DFT results

We ran r2SCAN on AlZr2Si (P21/m, #11) and found that its imaginary part of the dielectric constant due to interband transitions at 0.5 eV is 28, its imaginary part of the dielectric constant due to interband transitions at 0.75 eV is 25, its imaginary part of the dielectric constant due to interband transitions at 1 eV is 21, its imaginary part of the dielectric constant due to interband transitions at 1.25 eV is 22, its imaginary part of the dielectric constant due to interband transitions at 1.5 eV is 21 and its imaginary part of the dielectric constant due to interband transitions at 2 eV is 17.